Simulation summary

LaMn3AlN4 (I41/a, tetragonal) | HSE | net magnetic moment μ 0.00 μB/atom
Ti2VSiP5 (P212121) | r²SCAN+rVV10 | net magnetic moment μ 0.00 μB/atom
Cu4(SO4)Te (P213, cubic) | r²SCAN+rVV10 | net magnetic moment μ 0.00 μB/atom
ZnFe2S4 (I-4, tetragonal) | r²SCAN | net magnetic moment μ 0.00 μB/atom
Ba3SrCa4Re8O24 (Pm, monoclinic) | HSE | net magnetic moment μ 0.00 μB/atom
PbMnZrO5 (C2/m, monoclinic) | r²SCAN+U+rVV10 (remark: the magnetic order is undecided) | net magnetic moment μ 0.38 μB/atom
Cu3PdO3 (P4122, tetragonal) | r²SCAN+U+rVV10 | net magnetic moment μ 0.00 μB/atom
CaPt3P2F2 (Pc, monoclinic) | r²SCAN (remark: the magnetic order is undecided) | net magnetic moment μ 0.01 μB/atom